First-principles data

polar orthorhombic (space group No. 29) Hf$_{0.5}$Zr$_{0.5}$O$_2$ co-substituted with Y (6.25% of cation sites) and Ge (3.12% of cation sites) plus compensating O-site vacancies (1.56% of O sites), stress-free, one quasi-random Zr15Hf14Y2GeO63 cell, uniform polarization reversal with the polar and spacer layers swapping roles
functional: DFT-PBEsol
remark: not checked against measurements
switching barrier: 38.4 meV per formula unit
energy of the reversed state relative to the start, with the dopants left in place: 20.8 meV per formula unit
spontaneous polarization (half the charge switched along c): 46.9 μC/cm²

amorphous indium gallium zinc oxide with an atomic ratio of In:Ga:Zn = 1:2:1, O atom (neighbours Ga at 1.81 Å (which has 4 O), In at 2.10 Å (5 O), In at 2.19 Å (6 O); 2.87 Å from the defect) at an O vacancy (charge +2; the missing O was bonded to 1 In, 1 Ga and 1 Zn; nearest metals Zn at 2.1 Å, Ga at 2.7 Å, In at 2.9 Å, Zn at 3.4 Å and Ga at 3.5 Å), 1 eV broadening, energy scale calibrated to ZnO's measured peak
functional: r²SCAN with a full core hole
remark: such values missed their lab check; a learned potential made the glass; includes a lasting rearrangement of the glass
onset of the O K-edge absorption (where the cross-section reaches 0.25 Mb): 531.83 eV
centroid of the O K-edge absorption (over 528 to 548 eV): 538.37 eV
peak energy of the O K-edge absorption (1st of 3 peaks): 534.3 eV
peak energy of the O K-edge absorption (2nd of 3 peaks): 539.3 eV
peak energy of the O K-edge absorption (3rd of 3 peaks): 545.5 eV

the gas-phase reaction TaF5(py) → TaF5 + pyridine, py: pyridine
functional: PBE0-D3(BJ)
remark: not checked against measurements
bond dissociation enthalpy at 298 K: 131.7 kJ/mol
reaction entropy at 298 K and 1 bar: 164 J/(mol K)

hydroxyl-covered (0001) plane of α-phase Al$_2$O$_3$ with 15.3 × 10¹⁴ bridging OH groups per cm², ordered monolayer of the aminosilane C16H21NSi (O-H* + R-SiMe2(NMe2) → O-SiMe2R* + HNMe2, R = biphenyl-4-yl), 2.04 molecules per nm², 2 per cell
functional: rev-vdW-DF2
remark: this kind of calculation missed its lab check; such tilts were far too large
mean tilt of the tails from the surface normal: 53.5 degrees

adsorbate-free Ir (111) facet, O atom (bonded to H and C, and to Ir of the surface) of intact adsorbed EtOH, coverage 0.98 per nm²
functional: r²SCAN on r²SCAN+rVV10 geometries
Bader charge of O (ground state): -1.14 e
Bader charge of O (with the core hole, counting its charge): -0.86 e
adsorbate's gain of Bader electrons with the core hole (which overstates the charge transfer): 0.41

bare Mo(110), (tert-butylimido)tris(dimethylamido)tantalum adsorbed, 1.12 nm² cell
functional: transition-state theory on optB88-vdW//r²SCAN+rVV10
remark: not checked against measurements
Arrhenius activation energy of molecular desorption (250 °C): 3.71 eV
log10 of the rate constant of molecular desorption in s⁻¹ (150 °C): -20.9
log10 of the rate constant of molecular desorption in s⁻¹ (250 °C): -12.4
log10 of the rate constant of molecular desorption in s⁻¹ (350 °C): -6.6
log10 of the rate constant of molecular desorption in s⁻¹ (450 °C): -2.5

an adlayer of atomic F on Ni/Si-terminated NiSi(010) (axes b < a < c), 1.16 nm² cell
functional: RPBE//rev-vdW-DF2
remark: not checked against measurements; at best metastable in rev-vdW-DF2; lies above a mixture of thinner and denser layers in rev-vdW-DF2
mean formation energy per adsorbate (7.8 per nm², against F2(g)): -3.78 eV
mean formation energy per adsorbate (8.7 per nm², against F2(g)): -3.65 eV

hydroxyl-covered wurtzite-type ZnO(0001) bearing 5.6 bridge-bonded OH groups per square nanometer, surface O atom (bonded to 3 Zn, and to Ga of the adsorbate; level with the adsorbate-free surface's top heavy atom) beside the adsorbed product of the step O-H* + GaMe3 → O-GaMe2* + CH4, coverage 0.92 per nm²
functional: r²SCAN ΔSCF on r²SCAN+rVV10 geometries
remark: its lab check passed, but had no case like this; the slab has an unscreened polarization field; the slab's own field lowers the top's lines by roughly 0.2 eV against the substrate's; the product may have lower forms
core-level O 1s binding energy (from the vacuum level of the adsorbate-free surface, calibrated to one measured line): 532.56 eV
core-level O 1s binding-energy shift (relative to the substrate's own line): -0.72 eV
initial-state part of the O 1s shift (relative to the substrate's own line): -0.75 eV

amorphous indium gallium zinc oxide with an atomic ratio of In:Ga:Zn = 2:2:1, O atom (bonded to 2 In and 1 Ga; 3.24 Å from the defect) at interstitial H (charge -1; as H on metal; nearest metals Ga at 1.8 Å, Zn at 1.9 Å, In at 2.0 Å, Ga at 3.3 Å and Zn at 3.7 Å)
functional: DFT-r2SCAN
remark: such values missed their lab check; a learned potential made the glass; usually not the lowest form at this charge
quadrupole coupling C_Q of ¹⁷O: 4.90 MHz
field-gradient asymmetry η: 0.42

α-quartz SiO$_2$, C–N complex (C$_\text{O}$–N$_\text{O}$), charge 0, spin 1/2, about C1 symmetry, nucleus: Si with 3 O at 1.62 to 1.64 Å and 1 C at 1.86 Å, 1.86 Å from the atom with the most spin
functional: r²SCAN on HSE06 geometries
net spin on the atom (in its Voronoi cell): 0.017 electrons

tetragonal (P42/nmc) ZrO$_2$ doped with 3.12 at.% Si (cation basis), stress-free, one quasi-random Zr31SiO64 cell
functional: DFT-HSE06
remark: not checked against measurements
shortest edge of the pseudocubic cell: 5.067 Å
middle edge of the pseudocubic cell: 5.067 Å
longest edge of the pseudocubic cell: 5.194 Å

vacuum-separated HfO$_2$ ($\bar{1}$11) slab containing 5 cation layers and constructed from the monoclinic structure (space group P21/c), bare
functional: r²SCAN+rVV10
remark: this method missed its lab check
change from the bulk in the spacing between cation layers 1 and 2 (counted from the surface, mean of both faces): 0.5 %
change from the bulk in the spacing between cation layers 2 and 3 (counted from the surface, mean of both faces): 0.2 %

wz-GaN with a cation-site B concentration of 4.17%, stress-free, one quasi-random Ga46B2N48 cell, lowest unconstrained path found for polarization reversal in 48 formula units
functional: DFT-PBEsol
remark: not checked against measurements
switching barrier: 107.6 meV per formula unit

otherwise H-passivated 4H-SiC(000$\bar{1}$) surface with bilayer-high steps, reaction Cl* + H* → HCl(g) (recombinative desorption) at an atom of a step's edge and the lower terrace's nearest (Si-Cl and C-H), 2.62 nm² cell
functional: transition-state theory on r²SCAN+rVV10
remark: this method missed its lab check on barriers; the products lie above the transition state; the saddle may be that of another motion
log10 of the rate constant of crossing the barrier in s⁻¹ (1100 °C): 0.4
log10 of the rate constant of crossing the barrier in s⁻¹ (1350 °C): 2.8
log10 of the rate constant of crossing the barrier in s⁻¹ (1600 °C): 4.5

bare amorphous InGaZnO$_4$ substrate, Si atom (in C6H16NSi; bonded to 2 H and N, and to O of the surface) of reacted SiH3(NiPr2) (split into C6H16NSi (on Ga and O) and H (on Zn)), coverage 0.86 per nm²
functional: r²SCAN ΔSCF on r²SCAN+rVV10 geometries
remark: not checked against measurements; one small patch, and a learned potential made the glass; other products may be lower
core-level Si 2p3/2 binding-energy shift (relative to Si bonded to 3 H and N in gaseous SiH3(NiPr2)): 1.20 eV
initial-state part of the Si 2p3/2 shift (relative to Si bonded to 3 H and N in gaseous SiH3(NiPr2)): 2.20 eV
final-state (screening) part of the Si 2p3/2 shift (relative to Si bonded to 3 H and N in gaseous SiH3(NiPr2)): -1.00 eV

Sc + Ti system (two neutral atoms in free space), lowest electronic state found, positive if the Ti end is positive
functional: scalar-relativistic r²SCAN
dipole moment (1.1 Å apart): 0.21 D
dipole moment (1.2 Å apart): 0.04 D
dipole moment (1.3 Å apart): -0.16 D
dipole moment (1.4 Å apart): -0.38 D
dipole moment (1.5 Å apart): -0.58 D
dipole moment (1.6 Å apart): -0.75 D